r2SCAN gives Al7NiRh2Ru4 [#12] (remark: doubtful: it includes the strain energy of another functional's geometry) a formation enthalpy of -0.91 eV atom⁻¹.
vdW-DF-C09 gives La2NbO8Ta [#5] (remark: doubtful: it includes the strain energy of another functional's geometry) a formation enthalpy of -3.55 eV atom⁻¹.
r2SCAN gives AlH6K2Li [#225] a formation enthalpy of -0.37 eV atom⁻¹.
LDA gives Mo3S2Se4Te2W [#6] (remark: doubtful: it includes the strain energy of another functional's geometry) a formation enthalpy of -0.65 eV atom⁻¹.
r2SCAN gives BaCuLuS2Te [#63] a formation enthalpy of -1.72 eV atom⁻¹.
HSE06 gives GaHf3MnSb2Zr2 [#38] (in the ferromagnetic phase) a formation enthalpy of -0.53 eV atom⁻¹.
PET-OMat-S (machine-learned potential) gives InGa6N7 [R3m] a formation enthalpy of -0.40 eV atom⁻¹.
HSE06 gives Nb2TaTe8W [#44] (remark: doubtful: it includes the strain energy of another functional's geometry) a formation enthalpy of -0.38 eV atom⁻¹.
PET-OMat-S (machine-learned potential) predicts that SrZn5 [#216] has a formation enthalpy of -0.06 eV atom⁻¹.
r2SCAN gives AlMg2NaTe4 [#121] a formation enthalpy of -0.93 eV atom⁻¹.
r2SCAN predicts that AlCa2Pt2 [#71] has a formation enthalpy of -1.07 eV atom⁻¹.
optPBE-vdW gives Cd5MgTe7Zn [#160] (remark: doubtful: it includes the strain energy of another functional's geometry) a formation enthalpy of -0.50 eV atom⁻¹.
AM05 predicts that GaNb6Pt [#200] has a formation enthalpy of -0.32 eV atom⁻¹.
SevenNet-l3i5 (machine-learned potential) predicts that Co4Mn3Si [#123] (remark: doubtful: it relaxed to a cell whose proportions differ from the given one's by over 8%) has a formation enthalpy of -0.16 eV atom⁻¹.
revTPSS predicts that CoNiAl [I4mm] has a formation enthalpy of -0.28 eV atom⁻¹.
LDA predicts that MgLaPt2Al2 [P-3m1] (remark: doubtful: it includes the strain energy of another functional's geometry) has a formation enthalpy of -0.91 eV atom⁻¹.